{"compound": "a-SiO2 with CH3 bonded to surface Si at 4.1 groups/nm²", "system": "C atom (in C5H8O2; bonded to H and 2 C, and to C of the surface) of reacted acetylacetone (enol) (turned into C6H11O2 (with CH3 from the slab, on Si)), surface coverage 0.69 nm⁻²", "method": "r²SCAN ΔSCF on r²SCAN+rVV10 geometries", "remark": "not checked against measurements; one small patch, and a learned potential made the glass; other products may be lower", "shift in carbon 1s binding energy from that of carbon bonded to hydrogen and 2 carbon atoms in acetylacetone vapour [eV]": -0.57, "initial-state part of the C 1s shift (relative to C bonded to H and 2 C in gaseous Hacac) [eV]": 0.10, "final-state (screening) part of the C 1s shift (relative to C bonded to H and 2 C in gaseous Hacac) [eV]": -0.67}
{"compound": "bare (111) face of copper", "system": "(diisopropylamino)silane adsorbed, 0.88 nm² surface unit cell", "method": "r²SCAN+rVV10", "molecular ΔE_ads (negative for binding) [eV]": -1.24}
{"compound": "ordered Hf0.5Zr0.5O2", "space_group": "P-1", "system": "Zn_Zr defect, ordered phase of the alloy", "method": "HSE06", "remark": "the host's gap may be too narrow", "(0/2−) transition level above the valence band [eV]": 1.38, "(0/2−) transition level below the conduction band [eV]": 4.07}
{"compound": "an isolated pair of neutral Se and Cd atoms", "system": "lowest electronic state found, relative to the separate atoms", "method": "scalar-relativistic ωB97M-V", "remark": "not checked against measurements", "two-body interaction energy at 0.3 Å separation [eV]": 9892.3, "two-body interaction energy at 0.35 Å separation [eV]": 6666.4, "two-body interaction energy at 0.4 Å separation [eV]": 4718.5, "two-body interaction energy at 0.45 Å separation [eV]": 3341.3, "two-body interaction energy at 0.5 Å separation [eV]": 2385.9, "two-body interaction energy at 0.6 Å separation [eV]": 1320.7}
{"compound": "C2H5SH adsorbed on the clean AlN(10-10) surface", "system": "coverage 1.08 per nm², reacted: split into C2H5S (on Al) and H (on N), 1 S-H bond opened", "method": "r²SCAN+rVV10", "remark": "not checked against measurements; other products may be lower", "adsorption energy with surface reaction, referenced to the gas-phase molecule (exothermic negative) [eV]": -3.11}
{"compound": "YRu2Si2", "space_group": "I4/mmm", "system": "cell and coordinates from the r²SCAN meta-GGA", "method": "LAK + Boltzmann transport with a constant relaxation time", "remark": "the same calculation in r2SCAN missed its lab check on Hall coefficients for a constant mean free path", "ordinary Hall effect (OHE) coefficient in a weak a-axis magnetic field at 295 K (negative for electrons) [×10⁻¹⁰ m³/C]": 2.34, "normal Hall coefficient at 295 K in a weak magnetic field parallel to c (negative for n-type conduction) [×10⁻¹⁰ m³/C]": 1.41, "295 K ordinary Hall coeff. (low field, avg. over directions, − for electrons, + for holes) [×10⁻¹⁰ m³/C]": 2.03}
{"compound": "diamond (C)", "system": "H_i–C_i complex, charge -1, Cs symmetry, local vibrational mode: the 3rd highest of 7 found about its light atoms, a bend or wag of H across its bond to C", "method": "HSE06 at r²SCAN's lattice", "harmonic vibrational frequency [cm^-1]": 1803}
{"compound": "clean monoclinic HfO2(-111) surface", "system": "C atom (in C2H6N; bonded to 3 H and N; C-N 1.47 Å) of the adsorbed product of the step SiMe3(NMe2) → SiMe3* + NMe2*, surface coverage 0.76 nm⁻²", "method": "r²SCAN ΔSCF on r²SCAN+rVV10 geometries", "remark": "its lab check passed, but had no case like this; the product may have lower forms", "BE(C 1s) relative to E_vac of the surface prior to adsorption (single-line experimental calibration) [eV]": 290.03}
{"compound": "two-atom system of uncharged Mg and Rb in free space", "system": "positive sign corresponds to δ+ on Rb, lowest electronic state obtained", "method": "scalar-relativistic r²SCAN", "dipole moment with the atoms 3 Å apart [D]": 1.36, "dipole moment with the atoms 3.25 Å apart [D]": 1.90, "dipole moment with the atoms 3.5 Å apart [D]": 2.27}
{"compound": "a-Si3N4 surface bearing 4.3 NH2 groups and 4.3 NH groups per nm²", "system": "reaction N-H* + Hf(NMe2)4 → N-Hf(NMe2)3* + HNMe2 (Hf(NMe2)4 = tetrakis(dimethylamido)hafnium), 1.16 nm² surface unit cell", "method": "ωB97M-V//r²SCAN+rVV10", "remark": "r2SCAN+rVV10 missed its lab check on barriers; crowded by its periodic images; its edge-sharing tetrahedra may be unusually reactive; one patch of a glass that a learned potential made; the slab has a lower form", "ETS relative to the separated reactants [eV]": -0.99}
{"compound": "InGaZnO4 with an amorphous structure", "system": "O atom (bonded to 2 Ga and 1 Zn; 3.23 Å from the defect) at interstitial H (charge -1; as a hydroxyl; nearest metals Ga at 2.3 Å, Ga at 2.5 Å, Zn at 2.8 Å, In at 2.9 Å and In at 3.0 Å)", "method": "r2SCAN", "remark": "such values missed their lab check; a learned potential made the glass; it may ionize in a larger cell; metals trap two of the electrons, and in HSE06 such forms are almost never as stable as charge +1; includes a lasting rearrangement of the glass", "oxygen-17 quadrupolar coupling C_Q [MHz]": -3.59, "asymmetry parameter η of the electric field gradient tensor": 0.78}
{"compound": "Al3Sc", "space_group": "Pm-3m", "system": "In_Al defect", "method": "PBEsol", "remark": "not checked against measurements", "ΔEf relative to the most stable In site (Al-rich limit set by E_f = 0 for a native defect) [eV]": 0.00, "ΔEf relative to the most stable In site (Sc-rich limit set by E_f = 0 for a native defect) [eV]": 0.00, "formation energy above that of the most favorable In site, for chemical potentials at the middle of their allowed range [eV]": 0.00}
{"compound": "NbN", "space_group": "Fm-3m", "system": "stretched along [111], otherwise unconstrained", "method": "r2SCAN", "remark": "in r2SCAN the structure is unstable, or nearly so, even before it's strained", "E_strain at tensile strain ε = 45% [meV atom⁻¹]": 1289.9, "E_strain at tensile strain ε = 47.5% [meV atom⁻¹]": 1429.6, "E_strain at tensile strain ε = 50% [meV atom⁻¹]": 1570.2, "E_strain at tensile strain ε = 52.5% [meV atom⁻¹]": 1710.8, "E_strain at tensile strain ε = 55% [meV atom⁻¹]": 1851.0, "E_strain at tensile strain ε = 57.5% [meV atom⁻¹]": 1990.0}
{"compound": "HCOOH adsorbed on the Ni(111) surface", "method": "detailed balance with unit sticking on rev-vdW-DF2", "remark": "this method missed its lab check on binding energies", "log10 k_des (s⁻¹) at 200 °C": 9.7, "log10 k_des (s⁻¹) at 300 °C": 10.8, "log10 k_des (s⁻¹) at 400 °C": 11.5}
{"compound": "zinc-blende InP", "space_group": "F-43m", "system": "P_In defect, charge +2, Td symmetry, local vibrational mode: the highest of 2 found about its light atoms, 3-fold degenerate", "method": "HSE06 at r²SCAN's lattice", "remark": "further local modes may be missing", "harmonic vibrational frequency (64-site supercell, single k-point) [cm^-1]": 402}
{"compound": "two-atom system of uncharged C and Tl in free space", "system": "state: lowest found, energy reference: free atoms", "method": "scalar-relativistic Hartree-Fock", "remark": "not checked against measurements; lacks spin-orbit coupling, which matters here", "two-body interaction energy at 0.8 Å separation [eV]": 155.6, "two-body interaction energy at 0.9 Å separation [eV]": 96.47, "two-body interaction energy at 1 Å separation [eV]": 61.40, "two-body interaction energy at 1.1 Å separation [eV]": 39.72, "two-body interaction energy at 1.2 Å separation [eV]": 25.91, "two-body interaction energy at 1.3 Å separation [eV]": 16.96}
{"compound": "formation of Mo(NH)I2* and I* from Mo(NH)I3* on the Mo/N-terminated β-Mo2N(001) slab", "method": "RPBE//rev-vdW-DF2", "remark": "the program warned about an electronic state", "activation energy from the adsorbed reactant [eV]": 0.04}
{"compound": "gaseous ZrBr3", "system": "name: zirconium tribromide", "method": "r²SCAN-D4//ωB97X-D3(BJ)", "VIE [eV]": 7.77}
{"compound": "gaseous N,N'-di-tert-butylacetamidine (HtBu-amd)", "system": "C atom (bonded to 3 H and C; C-C 1.53 Å; the highest in binding energy of 3 such), free gas-phase molecule", "method": "r²SCAN on r²SCAN+rVV10 geometries", "Q_Bader of C (ground state) [e]": 0.02, "C Bader charge (core-hole state, incl. hole charge) [e]": -1.13}
{"compound": "pre-reaction complex of the gas-phase insertion IrF6 + SiCl2 → Ir(SiCl2F)F5", "system": "S = 3/2", "method": "ωB97X-D3(BJ)", "entropy change from the isolated reactants at 298 K and 1 bar [J/(mol K)]": -135.5, "F–Si bond length (additional bond between the reactants) [Å]": 2.60, "MBO of the extra F–Si bond between the two reactants": 0.14, "Hirshfeld group charge Q of the atoms originating from the first reactant [e]": -0.26, "sum of atomic spin populations over the first reactant": 2.09}
{"compound": "Si-I", "system": "V_Si–As_Si complex, charge 0, spin 1/2, about Cs symmetry, nucleus: As with 3 Si at 2.40 to 2.41 Å, part of the defect, 3.75 Å from the atom with the most spin", "method": "r²SCAN on HSE06 geometries", "⁷⁵As NQCC [MHz]": -89.5, "local spin population from Voronoi analysis [electrons]": 0.011}
{"compound": "wurtzite ZnO", "space_group": "P6_3mc", "system": "Cl_i defect, μi = μi(pure element) for every species", "method": "HSE06", "remark": "a lower state may be missing; not checked against measurements", "midgap formation energy [eV]": 3.19, "most stable charge state with the Fermi level at midgap [e]": 1, "charge-state +1 formation energy (EF at the VB maximum) [eV]": 1.92, "charge-state -1 formation energy (EF at the VB maximum) [eV]": 5.94}
{"compound": "gas-phase reaction HfCp2Cl2 + Si(O)(OSiH3)2 → Hf(OSiCl(OSiH3)2)Cp2Cl", "system": "second reactant: a molecular model of a silanone, which is an Si=O; surface modeled: silica", "method": "ωB97X-D3(BJ)", "d(Hf-Cl) for the reacting bond of reactant 1 [Å]": 2.41, "Mayer bond order of the first reactant's reacting hafnium–chlorine bond": 1.03, "Hirshfeld atomic charge on hafnium in reactant 1 [e]": 0.51}
{"compound": "gas-phase dissociation i-C3F7 → CF3CCF3 + F", "system": "parent molecule: heptafluoroisopropyl radical", "method": "B2GP-PLYP-D3(BJ)//ωB97X-D3(BJ)", "remark": "not checked against measurements", "bond dissociation energy at 0 K [eV]": 5.07}
{"compound": "step BCl* + H* → HCl* + B* on the (111) facet of Ir", "method": "harmonic transition-state theory on rev-vdW-DF2", "remark": "this method missed its lab check on barriers; only an estimate, as no saddle converged", "log10(kf/s⁻¹) at 200 °C, per site at unit coverages": -6.7, "log10(kf/s⁻¹) at 300 °C, per site at unit coverages": -3.2, "log10(kf/s⁻¹) at 400 °C, per site at unit coverages": -0.8, "base-10 logarithm of the per-site reverse rate constant in s⁻¹ at 300 °C and unit coverages": 11.4}
{"compound": "pseudomorphic ruthenium on tantalum (100)", "system": "1-monolayer film", "method": "r²SCAN+rVV10", "electronic work function (EWF) [eV]": 4.01, "shortest bond from the contact layer to a substrate Ta atom [Å]": 2.61, "average Bader charge of the first-layer atoms [e]": -1.00, "unsigned Hirshfeld spin moment per atom in the outermost layer [μB]": 0.00, "d-band center of the topmost atomic layer (EF = 0) [eV]": -1.12}
{"compound": "InN", "space_group": "P6_3mc", "system": "glide on (0001) with slip vector 1/3[1-100], slip between the narrowly spaced planes (glide set), biaxial in-plane strain of +2%", "method": "PBEsol on r²SCAN geometries", "remark": "not checked against measurements", "unstable stacking energy, atoms relaxed only perpendicular to the fault plane [mJ/m²]": 1293, "γ-surface energy at the full slip vector, atoms relaxed only perpendicular to the slip plane [mJ/m²]": 93.5}
{"compound": "aqueous [Pt(C2O4)(H2O)2]", "system": "square planar, singlet, ligand bound by 2 carboxyl O; ligand, in any protonation state: oxalate", "method": "ωB97M-V/SMD//B3LYP-D4 with no outer waters", "minimum Wiberg bond order between Pt and a carboxyl O of the ligand": 0.44, "greatest Wiberg BO of any Pt–O(carboxy) bond": 0.45, "Pt–OH2 Wiberg bond index": 0.32}
{"compound": "otherwise H-saturated Ge(001)(2×1)", "system": "reaction GeH3* + H* → GeH2* + H2(g) (elimination from an adsorbed fragment; the group's H leaves with the other site's H) at the two atoms of one dimer (Ge-GeH3 and Ge-H), surface cell area 2.56 nm²", "method": "RPBE//r²SCAN+rVV10", "remark": "not checked against measurements; a lower path may exist; may be too high, as the path was followed without spin; the path's product lies well above the lowest", "barrier for the back reaction of the adsorbed products [eV]": 0.26}
{"compound": "cubic perovskite SrTiO3", "system": "C_Sr defect", "method": "r2SCAN", "Bader charge on C for defect charge state q = +2 [e]": 2.31, "Bader charge on C for defect charge state q = 0 [e]": 1.15}
{"compound": "gas-phase reaction Si(CH3)3(OCH(CH2N(CH3)2)(CH3)) → CH3CHCHN(CH3)CH3 + Si(CH3)3(OH)", "method": "PBE0-D3(BJ)", "absolute value of the TS imaginary frequency [cm^-1]": 1791, "d(C–H) at the transition state for the bond being cleaved [Å]": 1.312, "d(C–O) at the transition state for the bond being cleaved [Å]": 2.024, "O···H distance in the TS geometry (bond making) [Å]": 1.347}
{"compound": "gaseous ZrFCl2", "system": "name: dichlorofluorozirconium", "method": "r²SCAN-D4//ωB97X-D3(BJ)", "VIE [eV]": 8.06}